Calculated properties

La2Mg6Ge3 (space group P-62m) | PET-OMAD-S (machine-learned potential) (remark: without LO-TO splitting) | maximum zone-center phonon frequency (no LO-TO splitting) 295 cm⁻¹